titanium monosilicide (space group Cmmm), Ge_Si center, under +1.2% of biaxial strain in the (100) plane, 12.5% Ge | PBEsol | mean density of states in a window of roughly ±0.4 eV centred on EF: 0.599 states/eV per atom
ordered In0.5Ga0.5Se0.5Te0.5 (space group R3m), two-dimensional structure, 2 layers | PBE+D3(BJ) | calculated E_gap: 0.3 eV
beta-tin-type indium antimonide(100) surface (space group I-4m2), 14.9 Å film | r2SCAN | surface energy γ: 0.4 J/m^2
ordered CdSe0.5S0.5 (space group P-4m2) | revPBE+D3(BJ) | highest Γ-point phonon frequency of the simulation cell: 277.4 cm⁻¹ | ΔH_mix relative to CdSe (F-43m) and CdS (F-43m): 4.725 meV atom⁻¹
KZn2Ga2(100) surface (space group P4/nmm), 4.4 Å film | PBE | mean density of states in a window of roughly ±0.2 eV centred on EF: 0.432 states/eV per atom
ZrVP(001) surface (space group Pnma), 15.6 Å film | r2SCAN (remark: doubtful: it includes the strain energy of another functional's geometry) | surface energy γ: 2.4 J/m^2
KO4Br (space group I41/a) | SevenNet-l3i5 (machine-learned potential) | elastic stiffness c44: 8.25 GPa | polycrystalline Poisson's ratio ν (Hill average): 0.286 | longitudinal acoustic velocity (polycrystalline average): 3.055 km s⁻¹ | transverse acoustic velocity vT in polycrystalline form: 1.673 km s⁻¹ | Debye temperature from elastic constants: 213.5 K
zinc oxide, thin (10-10)-oriented layer, about 8 Å thick, with Te for the outermost O | PBEsol | work function Φ: 3.5 eV
CSi5 (space group P3m1), Co_Si center (site 2 of 5), 1 in 20 | LDA (remark: doubtful: it includes the strain energy of another functional's geometry) | energy of substitution: 0.3 eV
In2NAs (space group R3m), Cd_In center (3-fold site), under -2% of biaxial strain in the (0001) plane (on the ordered crystal's own axes), 25% Cd | PW91 | mean density of states in a window of roughly ±0.4 eV centred on EF: 0.262 states/eV per atom
alpha-tin (space group Fd-3m) | PET-MAD-S 1.6 (machine-learned potential) | longitudinal acoustic velocity (polycrystalline average): 3.388 km s⁻¹ | transverse acoustic velocity vT in polycrystalline form: 1.858 km s⁻¹ | Debye temperature from elastic constants: 187.4 K [experimental value: Debye temperature 210 K (gray, calorimetric, low-temperature limit); Sn (I41/amd): longitudinal speed of sound 3380 m/s (293 K), transverse speed of sound 1594 m/s, or 1.594 km/s (293 K)]
ordered W0.5Mo0.5S1.25Se0.75 (space group Pm), neutral Mo_W center (next to 4 S and 2 Se), 24-atom cell | rev-vdW-DF2 | calculated maximum gap around the Fermi energy: 0.745 eV | calculated gap between the highest occupied and lowest unoccupied levels: 0.745 eV
brucite-type H2FeO2, two-dimensional structure, 2 layers | LDA+U (remark: doubtful: the run may have ended in a false, metastable or unconverged electronic or spin state) | work function Φ: 1.7 eV
trigonal selenium (space group P3121), neutral Li_i center, under +3% of biaxial strain in the (0001) plane, 27-atom cell | rVV10 | calculated maximum gap around the Fermi energy: 0.725 eV | calculated gap between the highest occupied and lowest unoccupied levels: 0.000 eV [experimental value: undoped Se (gray, helical chains, P3121): band gap 1.84 eV]
iridium(110) surface, 8.2 Å film | PBE | mean density of states in a window of roughly ±0.2 eV centred on EF: 1.231 states/eV per atom
W, (110) film, about 13 Å thick, with Ag for the outermost W | r2SCAN | calculated E_gap: 0.0 eV